At the DFT (PBEsol) level, cubic TaPtCuAl (space group #216) shows a formation energy of -0.4 eV/atom.
At the DFT (PBEsol) level, orthorhombic InGa$_2$Sb$_3$ (space group #44) shows a shear modulus (Hill average) of 26.33 GPa, a Young's modulus (Hill average) of 66.82 GPa, a Poisson's ratio (Hill average) of 0.269, a Vickers hardness (empirical estimate) of 3.976 GPa, a longitudinal speed of sound in a polycrystal of 3.848 km/s and a transverse speed of sound in a polycrystal of 2.164 km/s.